formula; space group; system; method; remark; result
Si₂N₂O; #36; pair made of a Si vacancy and a H interstitial defect; PBE0; "the host may rearrange around v_Si–H_i(+1); the host may rearrange around v_Si–H_i(0); v_Si–H_i(0) may not be converged"; metastable ε(+/0) − Ev 2.36 eV
Ba₂TeSe₂; #139; Sb substituting for Se; HSE; further charges may be stable; "ε(3+/+) − Ev 0.40 eV; Ec − ε(3+/+) 1.57 eV; ε(+/0) − Ev 0.50 eV; Ec − ε(+/0) 1.47 eV; ε(0/-) − Ev 0.88 eV; Ec − ε(0/-) 1.09 eV"
Y₂Ge₅; #59; neutral Y vacancy, Y-rich growth, Wyckoff site 2b at x = 0.25, y = 0.75, z = 0.69; r²SCAN; -; formation energy 4.33 eV
Cs2PSe5; P-1; (001) surface, ending in Se over Cs; r²SCAN+rVV10; -; average surface stress (fxx + fyy)/2 (positive in tension) 0.0 N/m
Co₂B; #140; dilute C substituting for B; r²SCAN; -; "ΔH_sol at saturation 1.59 eV; relaxation volume ΔV_rel -0.8 Å³ per solute atom"
Bi₂WO₄(TeO₃)₂; #15; F substituting for O, frac. coords [0.22, -0.0, 0.45], Wyckoff symbol 8f; HSE; -; "ε(+/-) − Ev 2.88 eV; Ec − ε(+/-) 1.02 eV"
ordered GaSb₀.₅As₀.₅(110); #122; terminated by Ga over SbAs; r²SCAN+rVV10; -; average surface stress (fxx + fyy)/2 (positive in tension) 0.6 N/m
InAsSe3; Cmc21; N on Se's site, site 4a at 0 0.42 0.32, in the growth that favours it most; r²SCAN+rVV10 with HSE06 band edges; -; defect formation energy E^f for a mid-gap Fermi level 2.63 eV